Relaxed structures from a DFT study of the etch step (*Ge)3Ge(OCH3) + HCl(g) → (*Ge)2GeCl(OCH3) + *GeH (HCl breaking the Ge-Ge back bond) on Ge(111), with one H on each top Ge atom

They can include metastable forms and reference structures, such as a clean host or a free molecule. Learned potentials proposed many of the starting structures, and made any amorphous part.

A slab (CGe54H20O), relaxed in r2SCAN+rVV10 with the first 27 atoms held:
76
Lattice="11.9997 0 0 -5.9999 10.3921 0 0 0 25" pbc="T T F"
H 0 0 6
H 4 0 6
H 8 0 6
H -2 3.464 6
H 2 3.464 6
H 6 3.464 6
H -4 6.928 6
H 0 6.928 6
H 4 6.928 6
Ge 0 0 7.541
Ge 4 0 7.541
Ge 8 0 7.541
Ge -2 3.464 7.541
Ge 2 3.464 7.541
Ge 6 3.464 7.541
Ge -4 6.928 7.541
Ge 0 6.928 7.541
Ge 4 6.928 7.541
Ge 0 2.309 8.358
Ge 4 2.309 8.358
Ge 8 2.309 8.358
Ge -2 5.773 8.358
Ge 2 5.773 8.358
Ge 6 5.773 8.358
Ge -4 9.237 8.358
Ge 0 9.237 8.358
Ge 4 9.237 8.358
Ge 0.002 2.309 10.794
Ge 4.002 2.301 10.787
Ge 8.002 2.309 10.794
Ge -1.998 5.772 10.795
Ge 2.001 5.773 10.795
Ge 6.002 5.773 10.796
Ge -3.998 9.234 10.795
Ge 0.002 9.235 10.794
Ge 4.002 9.236 10.797
Ge 2.003 1.152 11.607
Ge 6.004 1.152 11.608
Ge 10.004 1.153 11.612
Ge 0.004 4.617 11.614
Ge 4.002 4.609 11.596
Ge 8.003 4.617 11.613
Ge -1.996 8.08 11.614
Ge 2.005 8.082 11.619
Ge 6.002 8.081 11.62
Ge 2.006 1.155 14.044
Ge 6.003 1.156 14.046
Ge 4.003 4.58 14.031
Ge 10.004 1.156 14.052
Ge 0.007 4.619 14.054
Ge 8.003 4.617 14.053
Ge -1.99 8.081 14.053
Ge 2.003 8.085 14.065
Ge 6.015 8.086 14.068
Ge 0.01 0.008 14.832
Ge 4.006 -0.001 14.829
Ge 8.001 0.006 14.832
Ge -1.993 3.465 14.834
Ge 2.002 3.456 14.837
Ge 6.008 3.458 14.837
Ge -3.985 6.925 14.84
Ge 0.007 6.926 14.843
Ge 4.01 6.881 14.797
H 0.027 0.031 16.374
H 4.007 0.002 16.371
H 7.991 0.021 16.375
H -1.992 3.46 16.376
H 2.016 3.45 16.377
H 6.001 3.453 16.377
H -3.976 6.921 16.382
H -0.001 6.923 16.384
O 3.993 6.672 16.584
H 3.7 8.668 17.151
H 5.369 8.069 17.296
C 4.313 7.79 17.394
H 4.122 7.515 18.433

A slab (CGe54H20O), relaxed in r2SCAN+rVV10 with the first 27 atoms held:
76
Lattice="11.9997 0 0 -5.9999 10.3921 0 0 0 25" pbc="T T F"
H 0 0 6
H 4 0 6
H 8 0 6
H -2 3.464 6
H 2 3.464 6
H 6 3.464 6
H -4 6.928 6
H 0 6.928 6
H 4 6.928 6
Ge 0 0 7.541
Ge 4 0 7.541
Ge 8 0 7.541
Ge -2 3.464 7.541
Ge 2 3.464 7.541
Ge 6 3.464 7.541
Ge -4 6.928 7.541
Ge 0 6.928 7.541
Ge 4 6.928 7.541
Ge 0 2.309 8.358
Ge 4 2.309 8.358
Ge 8 2.309 8.358
Ge -2 5.773 8.358
Ge 2 5.773 8.358
Ge 6 5.773 8.358
Ge -4 9.237 8.358
Ge 0 9.237 8.358
Ge 4 9.237 8.358
Ge 0.003 2.307 10.795
Ge 4.001 2.309 10.794
Ge 8.004 2.307 10.794
Ge -1.996 5.771 10.794
Ge 2.003 5.77 10.795
Ge 6.002 5.772 10.797
Ge -3.999 9.236 10.795
Ge -0.004 9.239 10.787
Ge 4.003 9.235 10.795
Ge 2.004 1.153 11.614
Ge 6.004 1.153 11.607
Ge 10.005 1.151 11.614
Ge 0.005 4.616 11.614
Ge 4.005 4.616 11.62
Ge 8.005 4.615 11.611
Ge -1.997 8.08 11.607
Ge 1.997 8.083 11.595
Ge 6.004 8.079 11.62
Ge 6.009 1.145 14.044
Ge -1.992 8.078 14.044
Ge 1.973 8.096 14.029
Ge 10.006 1.147 14.054
Ge 2.008 1.156 14.054
Ge 0.01 4.615 14.054
Ge 4.011 4.611 14.067
Ge 8.01 4.61 14.051
Ge 6.014 8.084 14.068
Ge 0.012 0.002 14.842
Ge 6.014 3.448 14.831
Ge -1.988 3.457 14.834
Ge 2.009 3.461 14.844
Ge -3.982 6.919 14.831
Ge 0 6.923 14.836
Ge 3.968 6.949 14.796
Ge -1.991 10.386 14.829
Ge 2.006 10.389 14.837
H 0.015 0.007 16.384
H 6.025 3.422 16.373
H -1.989 3.457 16.376
H 2.005 3.451 16.385
H -3.951 6.918 16.372
H 0.004 6.934 16.375
H -1.983 10.383 16.371
H 2 10.38 16.377
O 3.77 7.043 16.583
H 5.257 5.685 17.16
H 5.693 7.403 17.309
C 4.87 6.683 17.401
H 4.526 6.679 18.436

A slab (CGe54H20O), relaxed in r2SCAN+rVV10 with the first 27 atoms held:
76
Lattice="11.9997 0 0 -5.9999 10.3921 0 0 0 25" pbc="T T F"
H 0 0 6
H 4 0 6
H 8 0 6
H -2 3.464 6
H 2 3.464 6
H 6 3.464 6
H -4 6.928 6
H 0 6.928 6
H 4 6.928 6
Ge 0 0 7.541
Ge 4 0 7.541
Ge 8 0 7.541
Ge -2 3.464 7.541
Ge 2 3.464 7.541
Ge 6 3.464 7.541
Ge -4 6.928 7.541
Ge 0 6.928 7.541
Ge 4 6.928 7.541
Ge 0 2.309 8.358
Ge 4 2.309 8.358
Ge 8 2.309 8.358
Ge -2 5.773 8.358
Ge 2 5.773 8.358
Ge 6 5.773 8.358
Ge -4 9.237 8.358
Ge 0 9.237 8.358
Ge 4 9.237 8.358
Ge 0.003 2.309 10.795
Ge 4.002 2.311 10.794
Ge 8.004 2.307 10.794
Ge -1.996 5.772 10.794
Ge 2.004 5.771 10.795
Ge 6.003 5.773 10.797
Ge -3.998 9.238 10.794
Ge -0.003 9.24 10.786
Ge 4.005 9.237 10.795
Ge 2.004 1.155 11.613
Ge 6.004 1.154 11.605
Ge 10.005 1.152 11.613
Ge 0.005 4.617 11.614
Ge 4.006 4.618 11.619
Ge 8.006 4.616 11.611
Ge -1.996 8.081 11.606
Ge 1.998 8.085 11.593
Ge 6.006 8.08 11.619
Ge 6.01 1.147 14.041
Ge -1.989 8.081 14.042
Ge 1.975 8.098 14.026
Ge 10.009 1.149 14.053
Ge 2.009 1.156 14.053
Ge 0.011 4.617 14.054
Ge 4.012 4.612 14.066
Ge 8.012 4.612 14.05
Ge 6.017 8.085 14.066
Ge 0.014 0.003 14.841
Ge 8.007 0 14.833
Ge 6.016 3.449 14.828
Ge -1.987 3.459 14.834
Ge 2.01 3.461 14.843
Ge -3.979 6.922 14.829
Ge 0.004 6.926 14.835
Ge 3.971 6.952 14.793
Ge -1.99 10.388 14.828
H 0.018 0.01 16.383
H 6.029 3.421 16.37
H -1.988 3.459 16.376
H 2.005 3.452 16.384
H -3.948 6.92 16.37
H 0.009 6.937 16.374
H -1.984 10.383 16.371
H 2 10.383 16.373
O 3.773 7.051 16.578
H 5.193 5.621 17.151
H 5.701 7.318 17.332
C 4.847 6.633 17.403
H 4.491 6.627 18.435

A slab (CGe54H20O), relaxed in r2SCAN+rVV10 with the first 27 atoms held:
76
Lattice="11.9997 0 0 -5.9999 10.3921 0 0 0 27.5" pbc="T T F"
H 0 0 6
H 4 0 6
H 8 0 6
H -2 3.464 6
H 2 3.464 6
H 6 3.464 6
H -4 6.928 6
H 0 6.928 6
H 4 6.928 6
Ge 0 0 7.541
Ge 4 0 7.541
Ge 8 0 7.541
Ge -2 3.464 7.541
Ge 2 3.464 7.541
Ge 6 3.464 7.541
Ge -4 6.928 7.541
Ge 0 6.928 7.541
Ge 4 6.928 7.541
Ge 0 2.309 8.358
Ge 4 2.309 8.358
Ge 8 2.309 8.358
Ge -2 5.773 8.358
Ge 2 5.773 8.358
Ge 6 5.773 8.358
Ge -4 9.237 8.358
Ge 0 9.237 8.358
Ge 4 9.237 8.358
Ge 0.002 2.31 10.794
Ge 4.002 2.302 10.787
Ge 8.002 2.309 10.794
Ge -1.998 5.773 10.795
Ge 2.001 5.774 10.795
Ge 6.002 5.773 10.795
Ge -3.998 9.234 10.795
Ge 0.002 9.235 10.794
Ge 4.002 9.237 10.797
Ge 2.003 1.152 11.607
Ge 6.004 1.152 11.608
Ge 10.003 1.154 11.612
Ge 0.004 4.618 11.613
Ge 4.002 4.609 11.595
Ge 8.003 4.618 11.613
Ge -1.996 8.08 11.613
Ge 2.005 8.082 11.618
Ge 6.002 8.081 11.62
Ge 2.006 1.155 14.043
Ge 6.003 1.157 14.045
Ge 4.003 4.58 14.029
Ge 10.004 1.157 14.052
Ge 0.007 4.62 14.054
Ge 8.003 4.618 14.053
Ge -1.99 8.081 14.053
Ge 2.003 8.086 14.065
Ge 6.015 8.086 14.067
Ge 0.011 0.009 14.832
Ge 4.006 -0.001 14.829
Ge 8.002 0.006 14.831
Ge -1.993 3.465 14.833
Ge 2.003 3.457 14.837
Ge 6.008 3.459 14.837
Ge -3.984 6.925 14.839
Ge 0.007 6.926 14.842
Ge 4.011 6.881 14.794
H 0.027 0.032 16.373
H 4.008 0.002 16.371
H 7.991 0.022 16.374
H -1.992 3.461 16.375
H 2.017 3.451 16.376
H 6.001 3.454 16.376
H -3.975 6.922 16.381
H -0.002 6.923 16.383
O 3.995 6.669 16.581
H 3.69 8.66 17.159
H 5.365 8.074 17.291
C 4.312 7.786 17.394
H 4.129 7.503 18.432

A slab (CClGe54H21O), relaxed in r2SCAN+rVV10 with the first 27 atoms held:
78
Lattice="11.9997 0 0 -5.9999 10.3921 0 0 0 27.5" pbc="T T F"
H 0 0 6
H 4 0 6
H 8 0 6
H -2 3.464 6
H 2 3.464 6
H 6 3.464 6
H -4 6.928 6
H 0 6.928 6
H 4 6.928 6
Ge 0 0 7.541
Ge 4 0 7.541
Ge 8 0 7.541
Ge -2 3.464 7.541
Ge 2 3.464 7.541
Ge 6 3.464 7.541
Ge -4 6.928 7.541
Ge 0 6.928 7.541
Ge 4 6.928 7.541
Ge 0 2.309 8.358
Ge 4 2.309 8.358
Ge 8 2.309 8.358
Ge -2 5.773 8.358
Ge 2 5.773 8.358
Ge 6 5.773 8.358
Ge -4 9.237 8.358
Ge 0 9.237 8.358
Ge 4 9.237 8.358
Ge 0.002 2.309 10.794
Ge 4.001 2.303 10.79
Ge 8.002 2.309 10.794
Ge -1.998 5.773 10.793
Ge 2.003 5.77 10.797
Ge 6.002 5.771 10.796
Ge -3.996 9.236 10.794
Ge 0 9.235 10.795
Ge 4.002 9.238 10.797
Ge 2.003 1.152 11.609
Ge 6.003 1.152 11.606
Ge 10.004 1.154 11.612
Ge 0.002 4.618 11.611
Ge 4.004 4.609 11.61
Ge 8.005 4.618 11.61
Ge -1.997 8.079 11.616
Ge 2.004 8.08 11.616
Ge 6.003 8.081 11.614
Ge 2.007 1.157 14.047
Ge 5.998 1.156 14.041
Ge 0.006 4.615 14.048
Ge 8.003 4.615 14.047
Ge 10.004 1.157 14.052
Ge 4.007 4.567 14.053
Ge -2.001 8.083 14.057
Ge 1.983 8.091 14.065
Ge 6.018 8.089 14.06
Ge 0.01 0.008 14.833
Ge 4.005 0.001 14.836
Ge 7.998 0.014 14.83
Ge -1.994 3.466 14.834
Ge 6.022 3.45 14.849
Ge -3.992 6.918 14.844
Ge -0.007 6.919 14.842
Ge 4.002 6.892 14.762
Ge 1.992 3.454 14.85
H 0.027 0.017 16.375
H 4.01 0.005 16.376
H 7.984 0.036 16.371
H 1.986 3.448 16.385
H 6.032 3.441 16.383
H -1.992 3.463 16.374
H -3.988 6.915 16.384
H -0.002 6.916 16.383
O 4.032 6.747 16.589
H 4.274 8.752 17.113
H 2.618 8.113 17.286
C 3.681 7.875 17.388
H 4.031 5.466 17.478
Cl 4.02 4.459 18.371
H 3.889 7.617 18.427

A slab (CClGe54H21O), relaxed in r2SCAN+rVV10 with the first 27 atoms held:
78
Lattice="11.9997 0 0 -5.9999 10.3921 0 0 0 27.5" pbc="T T F"
H 0 0 6
H 4 0 6
H 8 0 6
H -2 3.464 6
H 2 3.464 6
H 6 3.464 6
H -4 6.928 6
H 0 6.928 6
H 4 6.928 6
Ge 0 0 7.541
Ge 4 0 7.541
Ge 8 0 7.541
Ge -2 3.464 7.541
Ge 2 3.464 7.541
Ge 6 3.464 7.541
Ge -4 6.928 7.541
Ge 0 6.928 7.541
Ge 4 6.928 7.541
Ge 0 2.309 8.358
Ge 4 2.309 8.358
Ge 8 2.309 8.358
Ge -2 5.773 8.358
Ge 2 5.773 8.358
Ge 6 5.773 8.358
Ge -4 9.237 8.358
Ge 0 9.237 8.358
Ge 4 9.237 8.358
Ge 0.003 2.309 10.793
Ge 4.001 2.304 10.79
Ge 8.002 2.309 10.793
Ge -1.998 5.773 10.793
Ge 2.004 5.77 10.797
Ge 6.002 5.771 10.796
Ge -3.997 9.235 10.794
Ge 0 9.235 10.794
Ge 4.002 9.237 10.797
Ge 2.003 1.152 11.608
Ge 6.003 1.152 11.605
Ge 10.004 1.154 11.611
Ge 0.003 4.617 11.61
Ge 4.005 4.61 11.612
Ge 8.005 4.617 11.609
Ge -1.997 8.079 11.615
Ge 2.004 8.08 11.616
Ge 6.002 8.08 11.616
Ge 2.008 1.156 14.045
Ge 5.999 1.155 14.04
Ge 10.005 1.158 14.05
Ge 0.007 4.614 14.047
Ge 8.004 4.615 14.046
Ge 4.007 4.568 14.056
Ge -2.001 8.083 14.055
Ge 1.984 8.09 14.065
Ge 6.018 8.089 14.064
Ge 0.011 0.009 14.832
Ge 4.005 0 14.835
Ge 7.999 0.014 14.829
Ge -1.993 3.465 14.833
Ge 1.993 3.453 14.848
Ge 6.023 3.45 14.846
Ge -3.99 6.917 14.844
Ge -0.006 6.919 14.841
Ge 4.002 6.892 14.77
H 0.028 0.021 16.374
H 4.01 0.002 16.375
H 7.985 0.036 16.37
H 1.986 3.446 16.383
H 6.036 3.439 16.38
H -1.992 3.461 16.374
H -3.981 6.914 16.384
H -0.003 6.916 16.383
O 4.024 6.741 16.595
H 4.344 8.73 17.135
H 2.662 8.16 17.29
C 3.713 7.877 17.4
H 4.025 5.467 17.486
Cl 4.01 4.473 18.394
H 3.901 7.605 18.439

A slab (CClGe54H21O), relaxed in r2SCAN+rVV10 with the first 27 atoms held:
78
Lattice="11.9997 0 0 -5.9999 10.3921 0 0 0 27.5" pbc="T T F"
H 0 0 6
H 4 0 6
H 8 0 6
H -2 3.464 6
H 2 3.464 6
H 6 3.464 6
H -4 6.928 6
H 0 6.928 6
H 4 6.928 6
Ge 0 0 7.541
Ge 4 0 7.541
Ge 8 0 7.541
Ge -2 3.464 7.541
Ge 2 3.464 7.541
Ge 6 3.464 7.541
Ge -4 6.928 7.541
Ge 0 6.928 7.541
Ge 4 6.928 7.541
Ge 0 2.309 8.358
Ge 4 2.309 8.358
Ge 8 2.309 8.358
Ge -2 5.773 8.358
Ge 2 5.773 8.358
Ge 6 5.773 8.358
Ge -4 9.237 8.358
Ge 0 9.237 8.358
Ge 4 9.237 8.358
Ge -3.947 9.266 10.743
Ge -0.011 2.305 10.792
Ge 4.007 2.341 10.811
Ge 7.993 2.303 10.795
Ge -2.006 5.761 10.793
Ge 1.987 5.765 10.816
Ge 5.998 5.782 10.799
Ge 0.031 9.226 10.811
Ge 4.008 9.229 10.798
Ge 6.07 8.12 11.502
Ge 5.994 1.149 11.617
Ge 9.991 1.144 11.614
Ge 2.004 1.161 11.575
Ge -0.012 4.605 11.635
Ge 7.989 4.61 11.613
Ge -1.99 8.076 11.574
Ge 3.992 4.655 11.692
Ge 2.032 8.056 11.687
Ge 6.088 8.12 13.899
Ge 1.946 1.087 13.993
Ge -2.064 8.06 13.991
Ge 5.959 1.133 14.057
Ge 9.965 1.131 14.054
Ge -0.03 4.589 14.08
Ge 7.964 4.591 14.054
H 4.771 7.346 14.08
Ge 3.935 4.513 14.169
Ge 1.907 8.081 14.167
Ge 9.964 3.437 14.841
Ge -0.125 6.909 14.84
Ge 7.967 6.904 14.805
Ge -2.051 10.354 14.803
Ge 5.96 10.35 14.809
Ge 7.961 0.01 14.88
Ge 1.917 3.331 14.865
Ge 5.988 3.425 14.886
Ge 3.347 6.533 15.448
H 7.973 6.97 16.34
H -2.066 10.341 16.345
H 6.022 10.321 16.343
H 7.97 0.059 16.42
H 1.886 3.182 16.39
H 6.041 3.398 16.424
H 9.959 3.431 16.382
H -0.282 6.954 16.367
O 2.192 5.798 16.621
Cl 4.793 7.371 16.89
H 1.698 7.479 17.772
C 1.9 6.406 17.87
H 1.005 5.921 18.266
H 2.724 6.272 18.573

A slab (CClGe54H21O), relaxed in r2SCAN+rVV10 with the first 27 atoms held:
78
Lattice="11.9997 0 0 -5.9999 10.3921 0 0 0 27.5" pbc="T T F"
H 0 0 6
H 4 0 6
H 8 0 6
H -2 3.464 6
H 2 3.464 6
H 6 3.464 6
H -4 6.928 6
H 0 6.928 6
H 4 6.928 6
Ge 0 0 7.541
Ge 4 0 7.541
Ge 8 0 7.541
Ge -2 3.464 7.541
Ge 2 3.464 7.541
Ge 6 3.464 7.541
Ge -4 6.928 7.541
Ge 0 6.928 7.541
Ge 4 6.928 7.541
Ge 0 2.309 8.358
Ge 4 2.309 8.358
Ge 8 2.309 8.358
Ge -2 5.773 8.358
Ge 2 5.773 8.358
Ge 6 5.773 8.358
Ge -4 9.237 8.358
Ge 0 9.237 8.358
Ge 4 9.237 8.358
Ge 3.998 2.249 10.743
Ge -0.005 2.319 10.793
Ge 8.006 2.32 10.792
Ge -1.998 5.782 10.795
Ge 2.01 5.773 10.799
Ge 5.992 5.767 10.798
Ge -4.023 9.213 10.811
Ge 0.026 9.217 10.81
Ge 4.003 9.252 10.815
Ge 4.001 4.54 11.501
Ge 1.994 1.146 11.574
Ge 6.008 1.15 11.573
Ge 10.001 1.171 11.636
Ge 0.005 4.631 11.612
Ge 8.003 4.63 11.612
Ge -1.995 8.09 11.617
Ge 2.04 8.073 11.688
Ge 5.967 8.065 11.687
Ge 4.004 4.52 13.898
Ge 2.022 1.223 13.991
Ge 5.979 1.228 13.99
Ge 9.996 1.191 14.082
Ge 0.005 4.661 14.052
Ge 8.008 4.657 14.053
H 3.997 6.048 14.083
Ge -1.988 8.128 14.056
Ge 1.954 8.185 14.165
Ge 6.062 8.166 14.164
Ge 0.057 0.118 14.843
Ge 4.003 0.062 14.802
Ge -1.992 3.506 14.84
Ge 2.011 3.507 14.806
Ge 5.999 3.511 14.805
Ge 7.937 0.13 14.866
Ge -3.957 6.953 14.877
Ge -0.015 6.956 14.882
Ge 4.001 7.685 15.439
H 4.006 0.08 16.343
H 2.068 3.471 16.34
H 5.944 3.472 16.339
H 0.178 0.227 16.37
H 7.818 0.239 16.39
H -1.99 3.513 16.381
H -3.915 6.922 16.417
H -0.06 6.923 16.421
O 3.923 9.063 16.599
Cl 4.015 6.025 16.893
H 5.595 8.71 17.81
C 4.549 9.034 17.871
H 4.523 10.051 18.269
H 4.02 8.366 18.554
